TaVSi in P-62m was studied in PBEsol, where its longitudinal wave speed cL in a polycrystal equals 5.883 km s⁻¹, its transverse elastic wave velocity in the polycrystal equals 3.175 km s⁻¹ and its Debye temperature from elastic wave velocities equals 434.6 K.
Within PBEsol, TaNb2MoAs4 in P1 is found to have a longitudinal wave speed cL in a polycrystal of 5.844 km s⁻¹, a transverse elastic wave velocity in the polycrystal of 3.287 km s⁻¹ and a Debye temperature from elastic wave velocities of 425.4 K.
Within PET-OMat-S (machine-learned potential), Al3InPSb3 in Pm is found to have a longitudinal wave speed cL in a polycrystal of 4.499 km s⁻¹, a transverse elastic wave velocity in the polycrystal of 2.517 km s⁻¹ and a Debye temperature from elastic wave velocities of 271.1 K.
Within rVV10, W2Sn2Te5S3 in P1 is found to have a longitudinal wave speed cL in a polycrystal of 2.472 km s⁻¹, a transverse elastic wave velocity in the polycrystal of 1.237 km s⁻¹ and a Debye temperature from elastic wave velocities of 136.2 K.
Within PET-OMAD-S (machine-learned potential), In3AlSbAs3 in Amm2 is found to have a longitudinal wave speed cL in a polycrystal of 4.056 km s⁻¹, a transverse elastic wave velocity in the polycrystal of 2.192 km s⁻¹ and a Debye temperature from elastic wave velocities of 238.8 K.
CaCu3SiGe3O12 in R-3 was studied in PBEsol, where its longitudinal wave speed cL in a polycrystal equals 8.218 km s⁻¹, its transverse elastic wave velocity in the polycrystal equals 4.736 km s⁻¹ and its Debye temperature from elastic wave velocities equals 747.8 K.
Mn2CoNi in I-4m2 was studied in PBEsol (remark: doubtful), where its longitudinal wave speed cL in a polycrystal equals 6.413 km s⁻¹, its transverse elastic wave velocity in the polycrystal equals 3.797 km s⁻¹ and its Debye temperature from elastic wave velocities equals 568.1 K.
Ti2CoCu in P4mm was studied in PBEsol, where its longitudinal wave speed cL in a polycrystal equals 5.776 km s⁻¹, its transverse elastic wave velocity in the polycrystal equals 2.881 km s⁻¹ and its Debye temperature from elastic wave velocities equals 406.1 K.
BaSrCaLaTe4 in P2/m was studied in HSE06, where its longitudinal wave speed cL in a polycrystal equals 3.664 km s⁻¹, its transverse elastic wave velocity in the polycrystal equals 2.089 km s⁻¹ and its Debye temperature from elastic wave velocities equals 208.9 K.
MnAuZn2 in I-4m2 was studied in PBEsol, where its longitudinal wave speed cL in a polycrystal equals 3.991 km s⁻¹, its transverse elastic wave velocity in the polycrystal equals 1.806 km s⁻¹ and its Debye temperature from elastic wave velocities equals 249.1 K.
Within MACE-MPA-0 (machine-learned potential), MgScPtAu in F-43m is found to have a longitudinal wave speed cL in a polycrystal of 3.501 km s⁻¹, a transverse elastic wave velocity in the polycrystal of 1.565 km s⁻¹ and a Debye temperature from elastic wave velocities of 201.1 K.
Mn2Fe3Co2 in C2/m was studied in PBEsol, where its longitudinal wave speed cL in a polycrystal equals 6.382 km s⁻¹, its transverse elastic wave velocity in the polycrystal equals 3.386 km s⁻¹ and its Debye temperature from elastic wave velocities equals 510.4 K.
CoPt2Ni3 in Cm was studied in PBEsol, where its longitudinal wave speed cL in a polycrystal equals 5.267 km s⁻¹, its transverse elastic wave velocity in the polycrystal equals 2.808 km s⁻¹ and its Debye temperature from elastic wave velocities equals 405.7 K.
Within PBEsol, MnPtGe in P-6m2 is found to have a longitudinal wave speed cL in a polycrystal of 4.086 km s⁻¹, a transverse elastic wave velocity in the polycrystal of 1.736 km s⁻¹ and a Debye temperature from elastic wave velocities of 238.8 K.
Ga4P2SbAs in Pm was studied in PBEsol, where its longitudinal wave speed cL in a polycrystal equals 5.054 km s⁻¹, its transverse elastic wave velocity in the polycrystal equals 2.919 km s⁻¹ and its Debye temperature from elastic wave velocities equals 341.0 K.
Within PBEsol, Hf2Zr4Si3 in Amm2 is found to have a longitudinal wave speed cL in a polycrystal of 5.598 km s⁻¹, a transverse elastic wave velocity in the polycrystal of 3.200 km s⁻¹ and a Debye temperature from elastic wave velocities of 396.9 K.
Within vdW-DF2, TiFe2Si in Fm-3m is found to have a longitudinal wave speed cL in a polycrystal of 7.550 km s⁻¹, a transverse elastic wave velocity in the polycrystal of 4.418 km s⁻¹ and a Debye temperature from elastic wave velocities of 635.5 K.
YRu4P12 in Im-3 was studied in SevenNet-l3i5 (machine-learned potential), where its longitudinal wave speed cL in a polycrystal equals 6.557 km s⁻¹, its transverse elastic wave velocity in the polycrystal equals 3.070 km s⁻¹ and its Debye temperature from elastic wave velocities equals 412.4 K.
Within PBEsol, Mn2SbVO6 in P2_1/c (remark: not the ground state) is found to have a longitudinal wave speed cL in a polycrystal of 6.936 km s⁻¹, a transverse elastic wave velocity in the polycrystal of 3.509 km s⁻¹ and a Debye temperature from elastic wave velocities of 532.1 K.
Ga2BAs2Sb in Imm2 was studied in PBEsol, where its longitudinal wave speed cL in a polycrystal equals 5.159 km s⁻¹, its transverse elastic wave velocity in the polycrystal equals 3.074 km s⁻¹ and its Debye temperature from elastic wave velocities equals 367.8 K.
Y6TaNbO14 in C2 was studied in PBEsol, where its longitudinal wave speed cL in a polycrystal equals 6.563 km s⁻¹, its transverse elastic wave velocity in the polycrystal equals 3.728 km s⁻¹ and its Debye temperature from elastic wave velocities equals 523.5 K.
Co2Cu5 in Immm was studied in PBEsol, where its longitudinal wave speed cL in a polycrystal equals 5.433 km s⁻¹, its transverse elastic wave velocity in the polycrystal equals 2.722 km s⁻¹ and its Debye temperature from elastic wave velocities equals 408.0 K.
Rb3SF in Pm-3m was studied in HSE06, where its longitudinal wave speed cL in a polycrystal equals 3.357 km s⁻¹, its transverse elastic wave velocity in the polycrystal equals 1.903 km s⁻¹ and its Debye temperature from elastic wave velocities equals 201.8 K.
Within PBEsol+D3(BJ), cubic antiperovskite Na3TeH is found to have a longitudinal wave speed cL in a polycrystal of 4.194 km s⁻¹, a transverse elastic wave velocity in the polycrystal of 2.596 km s⁻¹ and a Debye temperature from elastic wave velocities of 316.9 K.